Calculated properties

Task: estimate the PBEsol0 result for the neutral Ga vacancy (VGa) (next to 3 La and 6 Mg) in Mg$_3$La$_3$TlGa$_2$ in P3 (calculated in a cell of 27 atoms) (remark: doubtful).
Answer: net spin moment of the cell 3 μB

Task: estimate the GGA-PBEsol result for Co on the Cu site (CoCu) (site 2 of 2) in ScCu$_3$In$_2$O$_6$ in P$\bar{3}$m1 (substitution level 1/9) (remark: doubtful: the moment doesn't fit the electron count, so bands are partly filled on this k-mesh).
Answer: net spin moment of the cell 2.127 μB and largest spin moment on one atom 2.008 μB

Task: estimate the vdW-DF-C09 result for Cu on the Zn site (CuZn) in Mg$_2$ZnO$_3$ in P$\bar{3}$m1 (substitution level 1/6).
Answer: net spin moment of the cell 1 μB and largest spin moment on one atom 0.561 μB

Task: estimate the DFT-LDA result for the neutral Sn vacancy (VSn) in SnGeO$_4$ in P2/c (calculated in a cell of 24 atoms).
Answer: net spin moment of the cell 4 μB and largest spin moment on one atom 0.669 μB

Q: What does GGA-PBEsol give for the neutral Mg vacancy (VMg) in a sheet of MgI$_2$ (calculated in a cell of 36 atoms)?
A: The net spin moment of the cell is 1.996 μB and the largest spin moment on one atom is 0.139 μB.

Q: What does GGA-PBEsol give for Sn substituting for Bi in LaBiO3 in R3c (1 in 6)?
A: The net spin moment of the cell is 1 μB and the largest spin moment on one atom is 0.293 μB.

Task: estimate the GGA-PBEsol result for the neutral Ge vacancy (VGe) in Ge$_3$N$_4$ in I$\bar{4}$3d (calculated in a cell of 28 atoms).
Answer: net spin moment of the cell 4 μB and largest spin moment on one atom 0.775 μB

Q: What does GGA-PBE give for F on the O site (FO) (site 2 of 3) in Pb$_2$ZrTiO$_6$ in I4mm (substitution level 1/18) (remark: doubtful: the moment doesn't fit the electron count, so bands are partly filled on this k-mesh)?
A: The net spin moment of the cell is 0.778 μB and the largest spin moment on one atom is 0.291 μB.

Q: What does GGA-PBEsol give for Fe on the Ni site (Fe$_\text{Ni}$) in VNiSi in F$\bar{4}$3m (with 25% iron)?
A: The net spin moment of the cell is 1.471 μB and the largest spin moment on one atom is 0.343 μB.

Q: What does GGA-PBE give for vanadium on the Ti site in pyrophanite (MnTiO$_3$) (substitution level 1/8)?
A: The net spin moment of the cell is 0.999 μB and the largest spin moment on one atom is 4.303 μB.

Q: What does GGA-PBE give for the neutral Li vacancy (VLi) in rock-salt LiF (calculated in a cell of 32 atoms)?
A: The net spin moment of the cell is 1 μB and the largest spin moment on one atom is 0.079 μB.

Q: What does r²SCAN give for substitutional P (PS) in S in P3$_2$21 (substitution level 1/27)?
A: The net spin moment of the cell is 1 μB and the largest spin moment on one atom is 0.286 μB.

Q: What does r²SCAN give for Ca substituting for La in LaNbO4 in I41/a (1 in 4)?
A: The net spin moment of the cell is 1 μB and the largest spin moment on one atom is 0.092 μB.

Task: estimate the PBE+D3(BJ) result for Fe on the Al site (FeAl) (site 2 of 4) in Al$_4$Se$_3$S in P3m1 (substitution level 1/16) (remark: doubtful).
Answer: net spin moment of the cell 3 μB

Task: estimate the PBE+D2 result for Mn substituting for Li in LiH2N in P42/ncm (25% Mn) (remark: doubtful: the moment doesn't fit the electron count, so bands are partly filled on this k-mesh).
Answer: net spin moment of the cell 4.258 μB and largest spin moment on one atom 3.551 μB

Q: What does DFT-LDA give for the neutral Si vacancy (VSi) (site 3 of 5) in SiGe in Cm (calculated in a cell of 30 atoms)?
A: The net spin moment of the cell is 0.001 μB and the largest spin moment on one atom is 0.000 μB.

Task: estimate the GGA-PBEsol result for Ti on the Al site (TiAl) in AlSb in P3m1 (substitution level 1/18).
Answer: net spin moment of the cell 0.998 μB and largest spin moment on one atom 0.807 μB

Q: What does r2SCAN+D3(BJ) give for Bi substituting for Te (site 2 of 3) in a sheet of Sb4Se3Te3 (16.7% Bi) (remark: doubtful)?
A: The net spin moment of the cell is 0.963 μB.

Task: estimate the GGA-PBE result for the neutral Si vacancy (VSi) in sinoite (Si$_2$N$_2$O) (calculated in a cell of 30 atoms).
Answer: net spin moment of the cell 4 μB and largest spin moment on one atom 0.885 μB

Q: What does GGA-PBE give for Bi substituting for S (site 1 of 6) in WMo3S6Se2 in Pm (8.33% Bi) (remark: doubtful: the moment doesn't fit the electron count, so bands are partly filled on this k-mesh)?
A: The net spin moment of the cell is 0.762 μB and the largest spin moment on one atom is 0.190 μB.

Task: estimate the PBE0 result for Cd on the Ga site (CdGa) (next to 1 In and 3 Se) in In$_2$Ga$_2$Se$_3$Te in P3m1 (substitution level 1/8) (remark: doubtful).
Answer: net spin moment of the cell 0.500 μB and largest spin moment on one atom 0.043 μB

Q: What does GGA-PBE give for the neutral Ga vacancy (VGa) in YScGaN$_3$ in P3m1 (-3% biaxial strain in the (0001) plane, 24-atom supercell) (remark: doubtful: the moment doesn't fit the electron count, so bands are partly filled on this k-mesh)?
A: The net spin moment of the cell is 0.802 μB and the largest spin moment on one atom is 0.115 μB.

Q: What does HSEsol give for P on the Se site (PSe) in Mg$_2$Zn$_2$S$_3$Se in P3m1 (substitution level 1/4) (remark: doubtful: the k-mesh, or the interpolation on it, may be too coarse)?
A: The net spin moment of the cell is 0.000 μB and the largest spin moment on one atom is 0.000 μB.

Q: What does PBE0 give for the neutral W vacancy (VW) in 2H-WSe$_2$ in P6$_3$/mmc (+2.4% biaxial strain in the (0001) plane, 24-atom supercell) (remark: doubtful: the moment doesn't fit the electron count, so bands are partly filled on this k-mesh)?
A: The net spin moment of the cell is 1.5 μB and the largest spin moment on one atom is 0.178 μB.